When orthorhombic In2 P6 Sr5 (space group Pbam) is calculated with r2SCAN+rVV10, the C44 is 33.6 GPa, the C55 is 33.0 GPa and the C66 is 36.4 GPa. We ran r2SCAN+rVV10 on Rb2SrCdBi2 (space group Pmc21) and found that its Bi 6p orbital occupancy per atom is 4.7 and its occupied Bi 6p band centre relative to the VBM is -1.35 eV. When orthorhombic Al1 Ni14 Zn1 (space group Amm2) is calculated with r2SCAN meta-GGA, the magnetic moment is 0.52 μB/atom. When rhombohedral Au3 Pt1 (space group R3̄m) is calculated with r2SCAN meta-GGA, the total DOS at the Fermi energy calculated with SOC is 0.39 per eV per atom. When orthorhombic Rh1 Sb1 Tb1 (space group Pnma) is calculated with r2SCAN meta-GGA, the d_NN(Rh–Sb) is 2.65 angstrom and the d_NN(Tb–Rh) is 3.08 angstrom. When monoclinic Nb1 Pd8 Zn2 (space group C2/m) is calculated with r2SCAN meta-GGA, the unscreened intraband plasma energy is 3.27 eV, the lowest unscreened intraband plasma energy over electric-field directions is 2.87 eV, the localised surface plasmon Q factor (−ε_1/ε_2) for 633 nm light is 0.05, the absorptance averaged over the solar spectrum in the opaque limit is 36 %, the visible light transmittance of a 10 nm film is 13 % and the bandwidth of hyperbolic dispersion is 0.00 eV. We ran r2SCAN meta-GGA on Ba2Co2As2N (space group P-1) and found that its volume per atom is 21.3 Å^3/atom. When Ca2GaN (space group Cmcm) is calculated with r2SCAN meta-GGA, the partial DOS of Ca 3d states at E_F per eV and Ca atom is 0.15, the partial DOS of Ga 4s states at E_F per eV and Ga atom is 0.030, the partial DOS of Ga 4p states at E_F per eV and Ga atom is 0.66 and the partial DOS of N 2p states at E_F per eV and N atom is 0.16. When rhombohedral Cu1 S2 Y1 (space group R3̄m) is calculated with HSE06 hybrid DFT, the calculated energy gap is 2.96 eV. We ran r2SCAN meta-GGA on tetragonal As4 Ca2 Ir1 Rh3 (space group P4̄m2) and found that its As 4p orbital occupancy per atom is 3.7 and its DOS-weighted average of E − E_F over occupied As 4p states is -4.54 eV. We ran r2SCAN meta-GGA on tetragonal ordered Mg₀.₅Zn₀.₅Pd (space group P4/mmm) and found that its imaginary part of the interband dielectric function at 3 eV is 7.7 and its imaginary part of the interband dielectric function at 5 eV is 5.7. We ran r2SCAN meta-GGA on monoclinic Nb1 Pd8 Ti2 (space group C2/m) and found that its mean interband ε″ (800–2500 nm) is 38. When cubic Mg1 Si23 (space group Pm3̄n) is calculated with r2SCAN meta-GGA, the DOS at the Fermi level is 0.055 per eV per atom. When monoclinic In3 La3 Rh2 (space group C2/m) is calculated with r2SCAN meta-GGA, the volume-normalised absorption cross-section of a small spherical particle in water over 400–700 nm is 18 μm²/μm³ and the volume-normalised absorption cross-section of a small spherical particle in water over 700–1350 nm is 5.7 μm²/μm³. We ran r2SCAN meta-GGA on monoclinic Al2 Ba3 Ge2 (space group C2/m) and found that its d_NN(Al–Ge) is 2.56 angstrom, its d_NN(Ba–Ge) is 3.35 angstrom and its d_NN(Ba–Al) is 3.49 angstrom. When monoclinic As1 O4 Y1 (space group P2₁/c) is calculated with r2SCAN shifted to the HSE06 gap, the refractive index n along [010] at λ = 589 nm is 1.84, the n at 589 nm along the indicatrix axis 26° from the crystallographic c axis is 1.85 and the index of refraction at 11° to the a-axis for a wavelength of 589 nm is 1.91. When hexagonal As1 C2 Hf4 Te1 (space group P6̄m2) is calculated with r2SCAN meta-GGA, the partial DOS of Hf 5d states at E_F per eV and Hf atom is 0.44, the partial DOS of C 2p states at E_F per eV and C atom is 0.077, the partial DOS of As 4s states at E_F per eV and As atom is 0.009, the partial DOS of As 4p states at E_F per eV and As atom is 0.19, the partial DOS of Te 5s states at E_F per eV and Te atom is 0.019 and the partial DOS of Te 5p states at E_F per eV and Te atom is 0.12. When orthorhombic Cl7 Cs2 Pu2 (space group Cmmm) is calculated with r2SCAN+U, the Bader partial charge averaged over Cs sites is 0.88 e, the Bader partial charge averaged over Pu sites is 1.86 e and the Bader partial charge averaged over Cl sites is -0.78 e. We ran r2SCAN meta-GGA on SrYAu (space group P4/nmm) and found that its real permittivity ε′ at 633 nm is -4.2 and its ε_2 at 633 nm is 15. When tetragonal ordered YIn₀.₅Ga₀.₅ (space group P4/mmm) is calculated with r2SCAN meta-GGA (remark: metallic, and in good metals electrons carry most of the heat), the Pugh's ductility index (B/G) is 2.19, the longitudinal speed of sound is 4.13 km s⁻¹, the shear-wave speed c_s is 2.20 km s⁻¹, the average speed of sound is 2.45 km s⁻¹, the Debye temperature T_D is 252 K and the glass limit of κ_lat is 0.56 W/(m·K). We ran r2SCAN meta-GGA on Er2Co3Ga9 (space group Cmcm) and found that its volume per atom is 15.2 Å^3/atom. We ran r2SCAN meta-GGA on Ni9GaSi2 (space group P4/mmm) and found that its volume-normalised absorption cross-section of a small spherical particle in water over 400–700 nm is 16 μm²/μm³ and its volume-normalised absorption cross-section of a small spherical particle in water over 700–1350 nm is 2.4 μm²/μm³. When rhombohedral O12 P3 Sb2 (space group R3̄) is calculated with r2SCAN meta-GGA, the logarithmic derivative of the magnetic moment with respect to volume is -0.03 and the B is 55.8 GPa. When orthorhombic Au2 La3 Mg2 Si4 (space group Immm) is calculated with r2SCAN meta-GGA, the C44 is 53.5 GPa, the C55 is 50.9 GPa and the C66 is 48.9 GPa.